First-principles data

r²SCAN gives an O atom (bonded to 2 In, 1 Ga and 1 Zn; 3.30 Å from the defect) at an O vacancy (charge 0; the missing O was bonded to 1 In, 1 Ga and 1 Zn; nearest metals In at 1.8 Å, Ga at 2.5 Å, Zn at 2.6 Å, Zn at 2.7 Å and In at 3.3 Å) in amorphous phase of In-Ga-Zn-O with 3:2:1 cation stoichiometry (remark: not checked against measurements; a learned potential made the glass; it may ionize in a larger cell; with the core hole its sign may differ) an initial-state O 1s binding-energy shift (relative to its element's mean in the defect-free film) of 0.54 eV and an initial-state O 1s binding-energy shift (relative to the same atom without the defect) of -0.08 eV.
r²SCAN gives an O atom (bonded to 1 In and 2 Ga; 3.63 Å from the defect) (the lower in shift of 2 such) at an O vacancy (charge 0; the missing O was bonded to 3 Ga; nearest metals Ga at 1.4 Å, Ga at 1.6 Å, Ga at 2.8 Å, Ga at 3.2 Å and Ga at 3.4 Å) in amorphous In-Ga mixed oxide with a molar In-to-Ga ratio of 1:5 (remark: not checked against measurements; a learned potential made the glass; with the core hole its sign may differ) an initial-state O 1s binding-energy shift (relative to its element's mean in the defect-free film) of -0.62 eV and an initial-state O 1s binding-energy shift (relative to the same atom without the defect) of -0.06 eV.